With AM05, we obtain for the (100) facet of orthorhombic V3W2Mo3 intermetallic (space group Immm) (film thickness 4.6 Å) a vacuum work function of 3.46 eV. With HSE06, we obtain for the trigonal yttrium hafnium nitride YHf2N3 (11-20) surface (space group P-3m1) (film thickness 9.7 Å) a vacuum work function of 2.98 eV.